When WMoSSe3 (#156) (applied [1-100]–[11-20] shear of +3%) is calculated with rev-vdW-DF2 (remark: doubtful), the electron effective mass is 0.55 m_e.